Computed values

| Compound | Space group | System | Functional | Remark | Highest stable charge [e] | Lowest stable charge [e] |
|---|---|---|---|---|---|---|
| rhombohedral BaO₃Ti | - | point defect S_{O} | DD-RSH-CAM | a further charge may be stable | 4 | 0.00 |
| ferroelectric LiNbO₃ | R3c | point defect Se_{O} | HSE06 | a further charge may be stable | 4 | 0.00 |